monoclinic ordered Sr0.5Ca0.5SnTe0.5S1.5 (Pm)
functional: PET-OMat-S (machine-learned potential)
transverse sound velocity vt of the polycrystalline aggregate: 2.024 km/s
Debye temperature derived from elastic moduli: 217.8 K

Cs2SrPb2Se4 (C2/m)
functional: PBEsol
transverse sound velocity vt of the polycrystalline aggregate: 1.297 km/s
Debye temperature derived from elastic moduli: 131.3 K

monoclinic Ca4Sr2P3At3 (C2/m)
functional: PET-MAD-S 1.6+D3(BJ) (machine-learned potential)
transverse sound velocity vt of the polycrystalline aggregate: 1.963 km/s
Debye temperature derived from elastic moduli: 203.9 K

tetragonal Al7P2As2Sb3 (I-4m2)
functional: PBEsol
transverse sound velocity vt of the polycrystalline aggregate: 3.092 km/s
Debye temperature derived from elastic moduli: 352.3 K

cubic titanium carbide
functional: r2SCAN
transverse sound velocity vt of the polycrystalline aggregate: 6.255 km/s
Debye temperature derived from elastic moduli: 949.6 K
lab value: transverse speed of sound = 6.1 km/s (ceramic, 96% dense, pulse-echo ultrasonic), Debye temperature = 935 K (300 K)

B8 barium oxide, initialized in the P63/mmc phase
functional: PBEsol
transverse sound velocity vt of the polycrystalline aggregate: 2.167 km/s
Debye temperature derived from elastic moduli: 267.0 K
lab value: BaO (Fm-3m): Debye temperature = 320 K; BaO (rock salt, Fm-3m): transverse speed of sound = 2.43 km/s (298 K, adiabatic, Hill average of single-crystal constants, ultrasonic pulse)

monoclinic ordered Ba0.5Ca0.5AuAs0.75P0.25 (Cm)
functional: PBEsol
transverse sound velocity vt of the polycrystalline aggregate: 2.084 km/s
Debye temperature derived from elastic moduli: 240.8 K

orthorhombic Al3BP3As (Pmm2)
functional: PBEsol
transverse sound velocity vt of the polycrystalline aggregate: 4.291 km/s
Debye temperature derived from elastic moduli: 536.9 K

tetragonal Cd2InTlF4Cl2 (I4mm)
functional: r2SCAN+rVV10
transverse sound velocity vt of the polycrystalline aggregate: 1.488 km/s
Debye temperature derived from elastic moduli: 182.0 K

Ca2Mn2Rh2AsP3 (C2)
functional: PET-OMat-S (machine-learned potential)
transverse sound velocity vt of the polycrystalline aggregate: 3.180 km/s
Debye temperature derived from elastic moduli: 413.2 K

Sr2TiGaN (P4/mmm)
functional: PBEsol
transverse sound velocity vt of the polycrystalline aggregate: 2.965 km/s
Debye temperature derived from elastic moduli: 344.9 K

monoclinic Bi6In3Ca2Sr (C2/m)
functional: PET-MAD-S 1.6 (machine-learned potential)
transverse sound velocity vt of the polycrystalline aggregate: 1.138 km/s
Debye temperature derived from elastic moduli: 122.5 K

monoclinic ordered Hf3Ta0.5Nb0.5Al2 (C2/m)
functional: PET-OMAD-S (machine-learned potential)
transverse sound velocity vt of the polycrystalline aggregate: 2.211 km/s
Debye temperature derived from elastic moduli: 277.1 K

monoclinic In3Sc6CdMg2 (C2/m)
functional: PBEsol
transverse sound velocity vt of the polycrystalline aggregate: 2.715 km/s
Debye temperature derived from elastic moduli: 322.7 K

CaAg2SiS4 (I222)
functional: PBEsol
transverse sound velocity vt of the polycrystalline aggregate: 1.839 km/s
Debye temperature derived from elastic moduli: 226.3 K

trigonal Co3Fe2Si (P-3m1)
functional: PBEsol
transverse sound velocity vt of the polycrystalline aggregate: 3.368 km/s
Debye temperature derived from elastic moduli: 508.4 K